DFT results

When monoclinic Mo3 S2 Se3 Te1 (Cm, No. 8) is calculated with GFN1-xTB (tight binding) (remark: doubtful: it relaxed to a cell whose proportions differ from the given one's by over 8%), the hole mass (harmonic mean over directions) is 0.476 m_e, the shear modulus (Hill average) is 40.96 GPa, the Young's modulus (Hill average) is 99.95 GPa and the Poisson's ratio (Hill average) is 0.220.